Simulation summary

- hexagonal Ni2ZrSb (P63/mmc, hexagonal): r2SCAN cell volume per atom 15.8 Å^3/atom
- tetragonal LiGaO2 (I41/amd, tetragonal): r2SCAN+rVV10 total magnetic moment per atom 0.00 μB per atom